First-principles data

ScAgSe2 [No. 164], +1.5% (0001) biaxial strain, out-of-plane dimension fixed by PET-OMAD-S (machine-learned potential) → strain energy per atom 4.365 meV per atom, average in-plane stress (tensile positive) 2.168 GPa
L10 AuCu by DFT (r2SCAN) → ρλ perpendicular to the c-axis 7.507 10⁻¹⁶ Ω m², ρ0 × λ (∥ c) 8.888 10⁻¹⁶ Ω m²
BeZn2S3 [No. 156], (10-10) biaxial strain, ε = +3% by B3LYP → calculated lowest direct bandgap 4.050 eV
Mg3Cd [No. 194] by DFT (PBEsol) → bulk modulus K 44 GPa
NaLi2As [Fm-3m] by PET-OMat-S (machine-learned potential) → longitudinal sound velocity vl (polycrystalline) 4.846 km/s, transverse elastic wave velocity in the polycrystal 2.937 km/s, Debye characteristic temperature from elastic data 378.4 K
ZrWC [No. 156] by DFT (PBEsol) → theoretical density 11.26 g/cm^3, mean nearest-neighbour distance 2.178 Å, a-axis length 3.114 Å, unit-cell edge length c 5.039 Å, ⟨d⟩ from the Zr site to its 3 NNs 2.266 Å
white tin (Sn), (001) biaxial strain, ε = +1.5% by DFT (PBEsol) → lattice strain perpendicular to the (001) planes -0.993 %
BaAlGa [No. 187] by PET-OMAD-S (machine-learned potential) → lowest ω_opt(Γ) (< 0 if imaginary) 82.14 cm-1